compound	space group	functional	remark	bulk modulus [GPa]
ordered Hg₀.₄Zn₀.₆S₀.₈Se₀.₂	Imm2, No. 44	GGA-PBEsol	-	70
Ta2NbC2Si	I4mm	PET-OMat-S (machine-learned potential)	-	195
Hf₄Zr₂Ni₃Pt₃Ge₆	Pmm2, No. 25	PET-OMat-S (machine-learned potential)	-	139
K4CdAsP	R3m	GGA-PBEsol	-	17
SnZnSSe	R3m, No. 160	rev-vdW-DF2	-	27
ordered InAs₀.₂₅P₀.₇₅	P4̄3m, No. 215	PET-MAD-S 1.6 (machine-learned potential)	-	62
ordered Sn₀.₅Si₀.₂₅Ge₀.₂₅O₂	Immm, No. 71	GGA-PBE	-	203
Ge₃C	P3m1, No. 156	PET-OMat-S (machine-learned potential)	-	82
W3Au5	Im-3m	EAM (force field)	doubtful: the cell is unstable against strain in DFT	249
Ge3Sn3N8	Pm	PET-MAD-S 1.6 (machine-learned potential)	-	138
Fe2CoNi3	C2	MEAM (force field)	-	191
Hg₂As₃I	C2/c, No. 15	GGA-PBE	-	33
In₂GaSb₃	P3m1, No. 156	PET-OMat-S (machine-learned potential)	-	38
Ti₅NbN₆	C2/m, No. 12	MACE-MPA-0 (machine-learned potential)	-	256
Zr₂As₃PS₁₂	Pm, No. 6	GGA-PBE	-	15
Mo₃AlC₂ MAX phase	-	GGA-PBEsol	-	233